Relaxed structures from a DFT study of these cases:
- a Si dangling bond (backed by two N and one O) with added S near the interface of Si4O5N2 on Si(001)
- a Si dangling bond (backed by two N and one O) near the interface of Si4O5N2 on Si(001)

They can include metastable forms and reference structures, such as a clean host or a free molecule. Learned potentials proposed many of the starting structures, and made any amorphous part.

A periodic cell (H5N22O54SSi154, net moment 1 μB), relaxed in HSE06:
236
Lattice="11.5491 0 0 0 11.5491 0 -0.5436 -0.5228 28.8671" pbc="T T T"
O 10.925 7.283 0.162
O 3.306 11.318 0.346
O 0.398 11.35 0.326
Si 10.306 11.417 0.521
Si 9.307 3.829 0.57
O 5.155 6.03 0.613
Si 4.947 11.251 0.638
Si 2.201 3.562 0.659
Si 4.577 7.537 0.682
Si 5.185 3.289 0.829
Si 9.486 7.442 1.004
Si 2.277 7.581 1.04
Si 1.85 11.35 1.137
Si 9.571 1.787 1.829
O 5.558 8.072 1.866
Si 5.472 5.235 2.05
Si 1.803 5.519 2.041
Si 9.562 9.573 1.971
Si 5.485 1.462 2.139
Si 1.847 1.829 2.24
Si 9.389 5.509 2.227
Si 5.538 9.664 2.302
Si 1.821 9.421 2.394
Si 7.587 1.719 3.267
Si 11.363 1.859 3.421
Si 7.399 5.598 3.42
Si 11.408 5.553 3.436
Si 7.624 9.648 3.396
Si 3.655 5.559 3.52
Si 11.342 9.451 3.526
Si 3.704 1.724 3.639
Si 3.692 9.566 3.75
Si 7.502 3.645 4.739
Si 7.504 7.604 4.707
Si 7.588 -0.068 4.821
Si 11.359 7.493 4.819
Si 11.368 11.447 4.788
Si 3.706 3.684 4.924
Si 11.383 3.701 4.868
Si 3.703 7.512 4.882
Si 3.646 11.448 5.059
Si 9.41 7.528 6.139
Si 9.482 -0.107 6.194
Si 1.752 3.682 6.241
Si 5.651 3.669 6.221
Si 9.417 3.697 6.167
Si 1.739 7.531 6.19
Si 5.647 7.553 6.188
Si 5.664 11.424 6.223
Si 1.671 11.434 6.256
Si 9.422 5.626 7.542
Si 1.713 9.473 7.534
Si 9.448 9.477 7.508
Si 1.728 1.779 7.612
Si 5.631 1.764 7.595
Si 9.458 1.791 7.572
Si 1.749 5.627 7.58
Si 5.652 5.624 7.555
Si 5.623 9.48 7.552
Si 3.683 1.751 8.919
Si 7.541 1.757 8.943
Si 3.701 5.632 8.916
Si 11.358 5.631 8.925
Si 3.652 9.496 8.867
Si 7.543 9.489 8.908
Si 11.361 9.485 8.899
Si 11.37 1.778 8.955
Si 7.537 5.629 8.95
Si 3.662 7.598 10.249
Si -0.169 -0.162 10.305
Si 3.662 -0.168 10.28
Si 7.529 -0.161 10.318
Si -0.168 3.693 10.288
Si 3.686 3.675 10.258
Si 7.526 3.68 10.273
Si -0.169 7.588 10.266
Si 7.536 7.583 10.277
Si 9.445 3.639 11.607
Si 1.772 3.657 11.634
Si 5.599 3.682 11.621
Si 1.75 7.563 11.649
Si 9.469 7.61 11.621
Si 5.585 7.663 11.602
Si 1.766 -0.171 11.682
Si 5.568 -0.159 11.657
Si 9.463 -0.154 11.675
Si 9.499 5.611 12.82
Si 5.538 5.694 12.831
Si 5.564 1.759 13.012
Si 9.449 1.759 13.048
Si 1.759 5.59 12.955
Si 1.744 1.753 13.057
Si 1.804 9.464 13.075
Si 5.615 9.526 13.103
Si 9.455 9.498 13.066
Si 7.528 5.768 14.001
Si -0.208 5.442 14.243
Si 3.699 5.673 14.297
Si -0.187 1.704 14.443
Si 7.485 1.725 14.37
Si 3.673 1.81 14.429
Si -0.151 9.421 14.396
Si 3.712 9.461 14.519
Si 7.558 9.635 14.498
Si 7.344 3.865 15.263
Si -0.126 7.365 15.525
Si 7.545 7.542 15.533
Si 3.611 3.808 15.731
Si -0.201 -0.243 15.817
Si 3.725 -0.1 15.812
Si -0.259 3.618 15.824
Si 3.735 7.472 15.857
Si 7.61 -0.009 16.049
Si 9.074 3.869 16.737
Si 5.629 4.439 16.764
Si 9.477 7.086 16.764
Si 5.801 6.788 16.88
Si 1.689 6.877 16.919
Si 1.735 0.19 17.015
H 1.716 1.69 17.001
Si 1.707 4.374 17.055
Si 5.566 -0.029 17.31
N 9.305 5.434 17.407
Si 9.652 -0.051 17.488
O 8.301 2.76 17.75
O 1.38 7.833 18.225
O 5.361 10.134 18.219
O 6.049 3.955 18.309
N 5.635 1.362 18.412
O 6.418 6.989 18.392
N 9.741 7.651 18.401
O 10.231 1.097 18.541
O 1.979 3.716 18.541
O 9.38 10.236 18.474
Si 6.901 2.6 18.583
Si 9.718 6.024 18.938
Si 1.834 -0.037 19.352
Si 9.338 8.932 19.432
O 11.152 5.48 19.451
O 3.402 8.704 19.539
N 3.548 -0.078 19.6
Si 4.416 9.968 19.553
Si 1.805 8.388 19.676
Si 4.531 1.342 19.78
Si 7.137 7.003 19.848
N 1.036 1.501 19.94
Si 10.862 1.323 20.038
Si 1.917 3.052 20.023
N 1.173 10.001 20.039
O 7.418 2.292 20.075
N 8.518 5.927 20.121
N 7.758 8.619 20.061
N 3.473 2.534 20.568
O 1.358 7.126 20.681
O 10.35 9.042 20.748
O 7.548 -0.32 20.823
Si 0.451 5.725 20.815
O 5.382 9.751 20.827
O 10.611 0.001 20.921
O 10.145 2.498 20.899
S 5.451 6.323 20.908
O 1.322 4.313 20.962
Si 6.981 9.736 21.089
Si 7.046 1.18 21.214
Si -0.109 10.195 21.173
N 5.367 1.181 21.32
Si 9.02 5.657 21.732
N 10.754 5.892 22.029
H 2.909 0.523 22.08
Si 3.883 1.618 22.064
O 8.641 4.167 22.226
Si 9.247 2.675 22.262
O 7.984 1.665 22.436
O 8.074 6.713 22.533
O 7.291 9.283 22.627
O 0.541 10.358 22.663
Si 7.239 7.832 23.339
O 5.657 7.438 23.416
O 3.964 2.038 23.639
O 10.153 2.437 23.569
H 1.252 4.744 23.728
Si 10.959 6.177 23.719
O 10.8 7.757 24.083
Si 1.009 10.887 24.151
H 7.069 4.402 24.339
N 0.851 5.465 24.311
O 2.51 -0.054 24.36
O 9.634 5.555 24.442
O 3.239 8.09 24.358
O 0.046 0.545 24.608
Si 4.713 7.515 24.724
Si 3.589 1.04 24.908
Si 10.486 1.661 24.941
N 7.846 7.761 24.935
N 0.887 9.486 25.127
N 7.113 4.964 25.176
Si 8.387 6.096 25.324
O 4.909 0.257 25.426
O 4.609 6.03 25.399
Si 10.914 8.759 25.358
O 9.794 9.912 25.469
O 9.217 0.916 25.617
Si 2.2 8.498 25.554
N 5.383 8.619 25.854
O 11.015 2.77 25.979
Si 1.347 5.544 25.962
N 7.275 10.555 26.047
O 3.051 1.96 26.124
Si 7.064 8.835 26.057
Si 5.745 5.149 26.184
O 1.809 7.07 26.216
Si 8.904 11.018 26.268
O 2.477 4.467 26.386
Si 5.923 -0.083 26.663
O 10.901 7.908 26.726
O 2.958 9.366 26.673
N 5.104 3.68 26.805
N 8.881 6.161 26.944
Si 3.408 3.292 27.011
N 0.003 5.246 27.004
Si 4.452 9.101 27.199
O 6.469 1.299 27.306
Si -0.397 3.606 27.347
O 6.311 6.03 27.434
Si 10.47 6.508 27.427
O 7.466 8.379 27.566
Si 6.072 2.751 27.939
N 5.094 10.542 27.896
O 9.227 11.019 27.86
Si 7.643 6.795 27.953
O 0.713 2.839 28.22
O 9.876 3.579 28.303
O 4.375 7.9 28.257
O 7.426 3.423 28.506
H 1.224 7.286 28.547
N 3.188 2.994 28.726

A periodic cell (H5N22O54SSi154, charge -1), relaxed in HSE06:
236
Lattice="11.5491 0 0 0 11.5491 0 -0.5436 -0.5228 28.8671" pbc="T T T"
O 10.933 7.281 0.154
O 0.41 11.349 0.334
O 3.32 11.321 0.367
Si 10.317 11.415 0.519
Si 9.318 3.827 0.569
O 5.155 6.029 0.622
Si 2.21 3.56 0.659
Si 4.581 7.538 0.697
Si 4.961 11.254 0.65
Si 5.194 3.285 0.827
Si 9.496 7.442 0.996
Si 2.283 7.58 1.049
Si 1.859 11.35 1.148
Si 9.584 1.785 1.829
O 5.56 8.064 1.888
Si 1.815 5.516 2.046
Si 9.577 9.569 1.969
Si 5.499 1.465 2.146
Si 5.481 5.23 2.052
Si 1.858 1.831 2.245
Si 9.403 5.51 2.223
Si 5.551 9.661 2.309
Si 1.833 9.42 2.402
Si 7.602 1.718 3.269
Si 11.373 1.858 3.423
Si 7.413 5.595 3.417
Si 11.419 5.551 3.436
Si 7.641 9.645 3.397
Si 3.667 5.558 3.524
Si 11.352 9.451 3.529
Si 3.716 1.725 3.643
Si 3.706 9.566 3.756
Si 7.518 3.645 4.739
Si 7.52 7.601 4.706
Si 7.604 -0.07 4.821
Si 11.373 7.491 4.819
Si 11.381 11.446 4.789
Si 3.72 3.684 4.927
Si 11.396 3.7 4.869
Si 3.718 7.511 4.884
Si 3.662 11.449 5.061
Si 9.425 7.526 6.14
Si 9.497 -0.108 6.196
Si 1.766 3.681 6.24
Si 5.667 3.668 6.221
Si 9.432 3.697 6.168
Si 1.754 7.529 6.19
Si 5.663 7.551 6.188
Si 5.681 11.422 6.223
Si 1.686 11.431 6.254
Si 9.439 5.625 7.544
Si 1.731 9.472 7.532
Si 9.465 9.475 7.508
Si 1.747 1.776 7.606
Si 5.65 1.762 7.594
Si 9.476 1.79 7.572
Si 1.766 5.625 7.579
Si 5.67 5.623 7.555
Si 5.641 9.478 7.551
Si 3.7 1.749 8.914
Si -0.157 1.775 8.948
Si 7.559 1.756 8.943
Si 3.718 5.63 8.915
Si 11.377 5.629 8.924
Si -0.168 9.484 8.897
Si 3.67 9.495 8.866
Si 7.561 9.488 8.908
Si 7.555 5.627 8.951
Si 3.681 7.597 10.248
Si -0.147 -0.161 10.301
Si 3.681 -0.169 10.278
Si 7.548 -0.162 10.318
Si -0.142 3.688 10.281
Si 3.704 3.671 10.254
Si 7.545 3.678 10.273
Si -0.147 7.588 10.263
Si 7.555 7.581 10.277
Si 9.473 3.629 11.595
Si 1.794 3.657 11.634
Si 5.616 3.677 11.617
Si 1.771 7.562 11.649
Si 9.492 7.608 11.616
Si 5.604 7.662 11.6
Si 1.786 -0.171 11.681
Si 5.586 -0.159 11.655
Si 9.487 -0.153 11.668
Si 9.536 5.601 12.801
Si 5.557 5.689 12.823
Si 5.585 1.758 13.012
Si 9.47 1.757 13.046
Si 1.788 5.59 12.957
Si 1.764 1.752 13.056
Si 1.825 9.464 13.074
Si 5.633 9.525 13.099
Si 9.481 9.5 13.056
Si 7.563 5.751 13.964
Si -0.182 5.442 14.239
Si 3.727 5.679 14.302
Si -0.166 1.702 14.442
Si 7.507 1.726 14.371
Si 3.693 1.813 14.429
Si -0.13 9.416 14.395
Si 3.732 9.457 14.52
Si 7.584 9.636 14.48
Si 7.363 3.871 15.257
Si -0.11 7.36 15.527
Si 7.578 7.527 15.47
Si 3.639 3.812 15.732
Si -0.184 -0.247 15.814
Si 3.741 -0.1 15.807
Si -0.238 3.62 15.82
Si 3.769 7.474 15.871
Si 7.629 -0.015 16.044
Si 9.095 3.876 16.734
Si 5.654 4.452 16.771
Si 9.485 7.087 16.763
Si 5.863 6.801 16.857
Si 1.711 6.88 16.918
Si 1.752 0.183 17.015
H 1.731 1.683 16.986
Si 1.73 4.376 17.053
Si 5.582 -0.034 17.306
N 9.336 5.434 17.399
Si 9.67 -0.059 17.492
O 8.33 2.748 17.729
O 6.688 7.082 18.223
O 1.391 7.83 18.219
O 5.369 10.129 18.201
O 6.087 3.936 18.289
N 5.654 1.356 18.402
N 9.778 7.661 18.382
O 10.256 1.092 18.535
O 1.994 3.7 18.528
O 9.39 10.234 18.47
Si 6.933 2.586 18.573
Si 9.727 6.038 18.941
Si 1.851 -0.04 19.356
O 11.172 5.487 19.436
Si 9.322 8.917 19.427
O 3.404 8.72 19.513
Si 4.433 9.964 19.546
N 3.565 -0.075 19.586
Si 1.82 8.384 19.673
Si 4.55 1.342 19.773
Si 7.053 6.963 19.831
N 1.054 1.498 19.936
Si 10.882 1.321 20.038
Si 1.936 3.053 20.02
N 7.761 8.603 20.049
N 1.185 10.001 20.038
O 7.463 2.249 20.051
N 8.539 5.943 20.117
N 3.488 2.526 20.563
O 1.362 7.131 20.679
O 10.357 9.039 20.736
O 7.565 -0.347 20.842
Si 0.461 5.725 20.806
S 5.467 6.304 20.825
O 5.388 9.779 20.822
O 10.628 0.002 20.923
O 10.167 2.497 20.897
O 1.339 4.313 20.95
Si 6.988 9.696 21.08
Si 7.074 1.155 21.207
Si -0.106 10.184 21.165
N 5.392 1.19 21.309
Si 9.022 5.659 21.714
N 10.772 5.877 22.028
H 2.944 0.513 22.078
Si 3.909 1.618 22.055
O 8.664 4.165 22.228
Si 9.262 2.677 22.255
O 8.004 1.66 22.428
O 8.165 6.694 22.619
O 7.279 9.254 22.625
O 0.545 10.344 22.663
Si 7.221 7.793 23.317
O 5.651 7.434 23.479
O 3.98 2.029 23.637
O 10.166 2.427 23.566
H 1.431 4.952 23.675
Si 10.965 6.17 23.713
O 10.796 7.759 24.064
Si 1.014 10.873 24.147
H 7.02 4.474 24.303
N 0.864 5.477 24.325
O 2.514 -0.061 24.364
O 3.231 8.088 24.396
O 9.682 5.543 24.5
O 0.051 0.53 24.611
Si 4.708 7.515 24.757
Si 3.595 1.035 24.902
Si 10.494 1.652 24.934
N 7.843 7.76 24.937
N 0.887 9.479 25.137
N 7.114 4.97 25.179
Si 8.394 6.105 25.313
Si 10.91 8.749 25.342
O 4.91 0.253 25.437
O 4.596 6.035 25.45
O 9.797 9.909 25.47
O 9.223 0.912 25.619
Si 2.195 8.497 25.588
N 5.378 8.627 25.885
O 11.028 2.75 25.984
Si 1.354 5.549 25.973
O 3.059 1.96 26.12
Si 7.065 8.828 26.053
N 7.279 10.552 26.056
Si 5.752 5.155 26.195
O 1.821 7.07 26.266
Si 8.909 11.013 26.264
O 2.48 4.467 26.405
Si 5.93 -0.086 26.666
O 10.897 7.896 26.712
O 2.951 9.372 26.707
N 5.113 3.678 26.812
N 8.875 6.153 26.947
Si 3.418 3.29 27.008
N 0.005 5.239 27.003
Si 4.451 9.111 27.219
O 6.481 1.297 27.31
Si -0.391 3.599 27.34
Si 10.465 6.499 27.415
O 6.314 6.019 27.462
O 7.469 8.379 27.572
Si 6.081 2.748 27.937
N 5.1 10.552 27.912
O 9.239 11.018 27.86
Si 7.647 6.797 27.952
O 0.714 2.838 28.229
O 9.88 3.568 28.298
O 4.381 7.918 28.289
O 7.429 3.418 28.52
H 1.227 7.289 28.558
N 3.196 2.986 28.727

A periodic cell (H5N22O54SSi154, charge +1), relaxed in HSE06:
236
Lattice="11.5491 0 0 0 11.5491 0 -0.5436 -0.5228 28.8671" pbc="T T T"
O 10.92 7.282 0.162
O 0.393 11.349 0.349
O 3.305 11.322 0.376
Si 10.299 11.419 0.517
Si 9.301 3.831 0.565
O 5.146 6.028 0.626
Si 4.948 11.255 0.639
Si 2.196 3.558 0.652
Si 4.576 7.538 0.691
Si 5.179 3.283 0.821
Si 9.479 7.44 0.994
Si 2.274 7.579 1.042
Si 1.844 11.35 1.149
Si 9.564 1.788 1.835
O 5.55 8.069 1.885
Si 9.553 9.569 1.973
Si 5.468 5.228 2.054
Si 1.8 5.516 2.05
Si 5.486 1.464 2.15
Si 9.387 5.511 2.228
Si 1.839 1.835 2.255
Si 5.533 9.662 2.314
Si 1.815 9.411 2.406
Si 7.585 1.719 3.273
Si 11.354 1.861 3.426
Si 11.404 5.549 3.435
Si 7.399 5.594 3.421
Si 7.622 9.648 3.403
Si 3.65 5.55 3.524
Si 11.331 9.456 3.527
Si 3.7 1.723 3.642
Si 3.683 9.562 3.76
Si 7.501 3.646 4.745
Si 7.502 7.602 4.709
Si 7.587 -0.069 4.829
Si 11.359 7.492 4.821
Si 11.364 11.446 4.799
Si 3.701 3.68 4.936
Si 11.377 3.703 4.878
Si 3.703 7.503 4.89
Si 3.645 11.443 5.071
Si 9.407 7.529 6.138
Si 9.476 -0.105 6.203
Si 1.747 3.682 6.246
Si 5.65 3.668 6.224
Si 9.414 3.698 6.172
Si 1.737 7.531 6.191
Si 5.647 7.551 6.189
Si 5.664 11.424 6.23
Si 1.665 -0.114 6.264
Si 9.422 5.628 7.543
Si 1.719 9.469 7.541
Si 9.448 9.474 7.51
Si 1.729 1.78 7.62
Si 5.631 1.765 7.602
Si 9.458 1.794 7.578
Si 1.748 5.626 7.584
Si 5.649 5.622 7.557
Si 5.623 9.477 7.555
Si 3.684 1.751 8.923
Si 7.542 1.758 8.946
Si 3.701 5.634 8.916
Si 7.536 5.632 8.947
Si 11.355 5.634 8.923
Si 3.658 9.496 8.871
Si 7.543 9.49 8.908
Si 11.358 9.487 8.898
Si 11.366 1.778 8.958
Si 3.665 7.594 10.25
Si -0.163 -0.162 10.302
Si 3.665 -0.169 10.283
Si 7.532 -0.161 10.316
Si -0.162 3.698 10.284
Si 3.685 3.677 10.256
Si 7.527 3.685 10.27
Si -0.164 7.587 10.263
Si 7.536 7.581 10.274
Si 9.447 3.636 11.602
Si 1.774 3.659 11.633
Si 5.6 3.681 11.617
Si 1.752 7.567 11.648
Si 9.468 7.616 11.615
Si 5.589 7.666 11.602
Si 1.766 -0.169 11.682
Si 5.572 -0.156 11.655
Si 9.467 -0.152 11.667
Si 9.516 5.612 12.806
Si 5.536 5.692 12.823
Si 1.768 5.595 12.947
Si 5.568 1.763 13.008
Si 9.457 1.758 13.041
Si 1.747 1.753 13.053
Si 1.809 9.465 13.073
Si 5.618 9.527 13.097
Si 9.462 9.501 13.056
Si 7.536 5.763 13.983
Si -0.198 5.444 14.242
Si 3.701 5.679 14.299
Si -0.183 1.704 14.442
Si 7.492 1.724 14.367
Si 3.673 1.812 14.427
Si -0.149 9.424 14.396
Si 3.715 9.469 14.517
Si 7.564 9.646 14.486
Si 7.352 3.865 15.252
Si -0.113 7.366 15.52
Si 7.565 7.545 15.492
Si 3.62 3.809 15.725
Si -0.195 -0.242 15.814
Si 3.725 -0.096 15.81
Si -0.247 3.62 15.818
Si 3.75 7.481 15.851
Si 7.614 -0.007 16.046
Si 9.081 3.873 16.738
Si 5.638 4.443 16.759
Si 9.484 7.086 16.768
Si 5.828 6.795 16.856
Si 1.699 6.881 16.925
Si 1.737 0.189 17.021
H 1.713 1.688 16.984
Si 1.719 4.374 17.059
Si 5.566 -0.025 17.312
N 9.318 5.435 17.398
Si 9.66 -0.052 17.497
O 8.308 2.756 17.731
O 1.381 7.838 18.217
O 5.359 10.134 18.203
O 6.067 3.952 18.288
O 6.564 7.033 18.285
N 5.637 1.366 18.403
N 9.754 7.657 18.389
O 10.239 1.099 18.536
O 1.985 3.704 18.531
O 9.378 10.232 18.463
Si 6.911 2.596 18.579
Si 9.718 6.031 18.943
Si 1.838 -0.037 19.363
O 11.159 5.486 19.438
Si 9.325 8.926 19.432
O 3.399 8.714 19.515
Si 4.42 9.968 19.547
N 3.553 -0.074 19.586
Si 1.809 8.389 19.676
Si 4.535 1.345 19.78
Si 7.094 6.984 19.841
N 1.04 1.5 19.936
Si 10.867 1.325 20.042
Si 1.923 3.052 20.025
N 1.174 10.003 20.038
O 7.436 2.273 20.06
N 8.523 5.934 20.117
N 7.753 8.611 20.052
N 3.476 2.531 20.566
O 1.355 7.13 20.673
O 10.349 9.041 20.738
O 7.552 -0.332 20.823
Si 0.451 5.727 20.81
S 5.447 6.315 20.836
O 5.381 9.764 20.82
O 10.612 0.001 20.916
O 10.151 2.501 20.897
O 1.325 4.314 20.951
Si 6.98 9.719 21.084
Si 7.057 1.168 21.21
Si -0.113 10.19 21.171
N 5.376 1.186 21.313
Si 9.015 5.658 21.726
N 10.757 5.886 22.026
H 2.925 0.518 22.077
Si 3.893 1.618 22.063
O 8.645 4.167 22.225
Si 9.25 2.678 22.26
O 7.992 1.662 22.43
O 8.109 6.707 22.569
O 7.283 9.272 22.624
O 0.536 10.351 22.663
Si 7.226 7.817 23.33
O 5.648 7.441 23.444
O 3.969 2.032 23.64
O 10.155 2.436 23.568
H 1.317 4.814 23.708
Si 10.957 6.174 23.716
O 10.793 7.757 24.077
Si 1.004 10.88 24.15
H 7.037 4.435 24.323
N 0.852 5.472 24.318
O 2.505 -0.059 24.361
O 3.228 8.093 24.379
O 9.649 5.549 24.466
O 0.041 0.538 24.61
Si 4.703 7.517 24.736
Si 3.584 1.035 24.904
Si 10.484 1.656 24.936
N 7.839 7.76 24.938
N 0.88 9.485 25.135
N 7.106 4.966 25.18
Si 8.383 6.099 25.316
O 4.901 0.253 25.436
O 4.594 6.035 25.423
Si 10.906 8.755 25.351
O 9.788 9.91 25.472
O 9.213 0.917 25.619
Si 2.189 8.499 25.572
N 5.374 8.622 25.871
O 11.015 2.76 25.982
Si 1.342 5.548 25.967
O 3.046 1.956 26.124
Si 7.059 8.832 26.055
N 7.27 10.554 26.056
Si 5.739 5.154 26.186
O 1.805 7.071 26.244
Si 8.9 11.018 26.262
O 2.468 4.467 26.401
Si 5.921 -0.085 26.663
O 10.889 7.904 26.724
O 2.945 9.366 26.698
N 5.098 3.68 26.81
N 8.869 6.154 26.946
Si 3.404 3.289 27.002
N -0.003 5.243 27.009
Si 4.444 9.105 27.206
O 6.47 1.296 27.313
Si -0.405 3.605 27.34
Si 10.459 6.504 27.42
O 6.3 6.022 27.452
O 7.459 8.379 27.572
Si 6.068 2.749 27.93
Si 7.634 6.795 27.946
N 5.088 10.547 27.908
O 9.228 11.023 27.861
O 0.696 2.837 28.231
O 9.868 3.572 28.303
O 4.375 7.917 28.284
O 7.411 3.423 28.523
H 1.213 7.29 28.554
N 3.181 2.986 28.728
